PBEsol run on SnCdSb2 [P3m1], [0001] axis strained uniaxially by +2% finished: ⟨ε_⊥⟩ = -0.514 %
EAM (force field) run on Co2TaTi [P4/mmm] finished: K_0 = 145 GPa